{"compound": "C54 TiSi2(001) with one adsorbed Si atom per cell", "system": "157 Å² surface cell, with a the shortest axis and c the longest", "method": "DFT-r2SCAN", "remark": "the bare face reconstructs in this cell", "mean Si-Si bond length between added atoms and the substrate [Å]": 2.30, "mean Ti-Si bond length between added atoms and the substrate [Å]": 2.85}